monoclinic GaGeSiO6 [P2, No. 3] by MACE-MPA-0 (machine-learned potential) => heat of formation -1.95 eV/atom
triclinic FeCoV2O6 [P-1, No. 2] by PBE+U => heat of formation -2.02 eV/atom
rhombohedral LiYNCl [R3m, No. 160] by DFT-LDA (remark: doubtful: it includes the strain energy of another functional's geometry) => heat of formation -1.82 eV/atom
hexagonal Ag3Bi [P-6m2, No. 187] by revPBE (remark: doubtful: it includes the strain energy of another functional's geometry) => heat of formation 0.25 eV/atom
rhombohedral AuGaAl [R-3m, No. 166] by DFT (PBEsol) => heat of formation -0.36 eV/atom
InSbSe3, two-dimensional crystal by PET-MAD-S 1.6 (machine-learned potential) => heat of formation -0.44 eV/atom
Mg7S6Se [Imm2] by DFT (PBEsol) => heat of formation -1.38 eV/atom
trigonal SiSbI [P3m1, No. 156] by DFT-LDA => heat of formation -0.05 eV/atom